Simulation summary

compound  space group  system  experimental value  method  speed of sound (longitudinal, polycrystalline) [km/s]  polycrystalline shear wave velocity [km/s]  θ_D from the mean sound velocity [K]
L12 AuTi3  -  -  -  MACE-MPA-0 (machine-learned potential)  4.405  1.533  202.5
rocksalt AsGa  No. 225  lattice parameters set to AlAs values  unstrained AsGa (F-43m): longitudinal speed of sound 5.24 km/s, transverse speed of sound 3.35 km/s (single crystal, 300 K, piezoelectrically active shear mode); unstrained AsGa (zinc blende, F-43m): Debye temperature 360 K (calorimetric)  MACE-MPA-0 (machine-learned potential)  4.758  2.432  307.5